Computed values

Compound & Space group & System & Theory & Electron effective mass [m_e] \\
\hline
PbZrO3 & P4mm & on the lattice of PbTiO3 & LDA & 0.27 \\
CaH$_{4}$ZnO$_{4}$ & - & nanosheet & PBE & 0.61 \\
ordered Cd$_{0.5}$Zn$_{0.5}$Se$_{0.5}$Te$_{0.25}$S$_{0.25}$ & P31m, trigonal & - & PBE+D3(BJ) & 0.09 \\
Li$_{8}$SrMgB$_{4}$O$_{12}$ & P2/m, monoclinic & - & PBE & 0.58 \\